First-principles data

formula  symmetry  functional  remark  result
GaGeAsS  P3m1, trigonal  r2SCAN+rVV10 and r2SCAN  signs depend on the cell's orientation  e15 coefficient 0.02 C/m²; e22 coefficient 0.18 C/m²; e31 coefficient 0.12 C/m²; e33 coefficient -0.03 C/m²
Cs2Te3 (cesium telluride)  Cmc2_1, orthorhombic  r2SCAN+rVV10 and r2SCAN  signs depend on the cell's orientation  e15 coefficient 0.35 C/m²; e24 coefficient -0.03 C/m²; e31 coefficient 0.37 C/m²; e32 coefficient 0.14 C/m²; e33 coefficient 0.34 C/m²
SrSi7N10  Pc, monoclinic  DFT-r2SCAN  signs depend on the cell's orientation  e31 coefficient 0.68 C/m²; e32 coefficient 0.53 C/m²; e33 coefficient 0.73 C/m²; e35 coefficient 0.39 C/m²
AuAsS  Pca2_1, orthorhombic  r2SCAN+rVV10 and r2SCAN  signs depend on the cell's orientation  e15 coefficient -0.01 C/m²; e24 coefficient 0.12 C/m²; e31 coefficient -0.13 C/m²; e32 coefficient 0.12 C/m²; e33 coefficient 0.32 C/m²
Fe2SeS3  Pm  DFT-r2SCAN  signs depend on the cell's orientation  e11 coefficient -0.09 C/m²; e12 coefficient -0.15 C/m²; e13 coefficient -0.05 C/m²; e15 coefficient 0.04 C/m²; e24 coefficient 0.05 C/m²; e26 coefficient -0.05 C/m²
InNbTe2O8  Pca2_1, orthorhombic  DFT-r2SCAN  signs depend on the cell's orientation  e15 coefficient -0.88 C/m²; e24 coefficient 1.63 C/m²; e31 coefficient 0.65 C/m²; e32 coefficient -0.10 C/m²; e33 coefficient -2.75 C/m²
double perovskite Ti2MnCaO6  P4_2mc, tetragonal  r2SCAN+U and HSE06  signs depend on the cell's orientation  e15 coefficient 0.47 C/m²; e31 coefficient 0.15 C/m²; e33 coefficient 4.73 C/m²
Ga2BaGeS6  P1, triclinic  DFT-r2SCAN  signs depend on the cell's orientation  e21 coefficient -0.09 C/m²; e22 coefficient 0.27 C/m²; e23 coefficient 0.15 C/m²; e24 coefficient 0.07 C/m²; e25 coefficient 0.21 C/m²; e26 coefficient 0.08 C/m²
InGaCrF6 (indium gallium chromium fluoride)  C2, monoclinic  r2SCAN+U and HSE06  signs depend on the cell's orientation  e14 coefficient -0.04 C/m²; e16 coefficient 0.10 C/m²; e21 coefficient 0.31 C/m²; e22 coefficient 0.20 C/m²; e23 coefficient 0.24 C/m²; e25 coefficient 0.03 C/m²
Nb-Co-Sn compound NbCoSn  F-43m, cubic  DFT-r2SCAN  signs depend on the cell's orientation  e14 coefficient -1.55 C/m²
PtMnSbO6  Pc, monoclinic  r2SCAN+U and HSE06  signs depend on the cell's orientation  e11 coefficient -0.13 C/m²; e12 coefficient -0.09 C/m²; e13 coefficient 0.12 C/m²; e15 coefficient 0.08 C/m²; e24 coefficient 0.08 C/m²; e26 coefficient 0.05 C/m²
AgCuSc2O4 (silver copper scandium oxide)  P-6m2, hexagonal  DFT-r2SCAN  signs depend on the cell's orientation  e22 coefficient -0.03 C/m²
InAl2N3 (indium aluminum nitride)  Cc, monoclinic  DFT-r2SCAN  signs depend on the cell's orientation  e11 coefficient 0.45 C/m²; e12 coefficient -0.52 C/m²; e13 coefficient 0.01 C/m²; e15 coefficient 0.31 C/m²; e24 coefficient 0.32 C/m²; e26 coefficient -0.49 C/m²
MgZnTe2  Pmn21  r2SCAN+rVV10 and r2SCAN  signs depend on the cell's orientation  e15 coefficient -0.06 C/m²; e24 coefficient 0.06 C/m²; e31 coefficient -0.04 C/m²; e32 coefficient 0.05 C/m²; e33 coefficient -0.02 C/m²
ZnMnIn2O6 (zinc manganese indium oxide)  R3, rhombohedral  r2SCAN+U and HSE06  signs depend on the cell's orientation  e11 coefficient 0.39 C/m²; e14 coefficient -0.14 C/m²; e15 coefficient 0.57 C/m²; e22 coefficient 0.21 C/m²; e31 coefficient 1.08 C/m²; e33 coefficient 2.19 C/m²
SnGeVO6  P4_2nm, tetragonal  r2SCAN+U and HSE06  signs depend on the cell's orientation  e15 coefficient 0.16 C/m²; e31 coefficient 0.04 C/m²; e33 coefficient -0.14 C/m²
Sr2B5O9(OH)·H2O  P1, triclinic  DFT-r2SCAN  signs depend on the cell's orientation  e31 coefficient 0.05 C/m²; e32 coefficient 0.10 C/m²; e33 coefficient -0.12 C/m²; e34 coefficient 0.04 C/m²; e35 coefficient 0.14 C/m²; e36 coefficient 0.07 C/m²
Sr2NbWN5 (strontium niobium tungsten nitride)  Cmc2_1, orthorhombic  DFT-r2SCAN  signs depend on the cell's orientation  e15 coefficient 0.12 C/m²; e24 coefficient 0.15 C/m²; e31 coefficient -0.66 C/m²; e32 coefficient 0.17 C/m²; e33 coefficient 0.25 C/m²
Lu4Zr3O12 (lutetium zirconium oxide)  P1, triclinic  DFT-r2SCAN  signs depend on the cell's orientation  e11 coefficient -0.03 C/m²; e12 coefficient 0.02 C/m²; e13 coefficient -0.08 C/m²; e14 coefficient 0.00 C/m²; e15 coefficient 0.11 C/m²; e16 coefficient 0.02 C/m²
BaFe2Se3 (barium iron selenide)  Pmc2_1, orthorhombic  r2SCAN+rVV10 and PBEsol+U  signs depend on the cell's orientation  e15 coefficient -0.12 C/m²; e24 coefficient -0.11 C/m²; e31 coefficient 0.05 C/m²; e32 coefficient -0.06 C/m²; e33 coefficient -0.27 C/m²
PtSi3As2  P1, triclinic  DFT-r2SCAN  signs depend on the cell's orientation  e21 coefficient 0.08 C/m²; e22 coefficient -0.49 C/m²; e23 coefficient 0.10 C/m²; e24 coefficient 0.13 C/m²; e25 coefficient 0.02 C/m²; e26 coefficient 0.03 C/m²
CuInSe2 (copper indium selenide)  I-42m, tetragonal  r2SCAN+rVV10 and r2SCAN  signs depend on the cell's orientation  e14 coefficient 0.04 C/m²; e36 coefficient -0.05 C/m²
Zn2MoO7Se  P2_1, monoclinic  DFT-r2SCAN  signs depend on the cell's orientation  e14 coefficient 0.11 C/m²; e16 coefficient 0.01 C/m²; e21 coefficient 0.01 C/m²; e22 coefficient -0.39 C/m²; e23 coefficient -0.08 C/m²; e25 coefficient 0.05 C/m²
CuCNH2S2  P2_12_12_1, orthorhombic  DFT-r2SCAN  signs depend on the cell's orientation  e14 coefficient -0.12 C/m²; e25 coefficient -0.06 C/m²; e36 coefficient 0.01 C/m²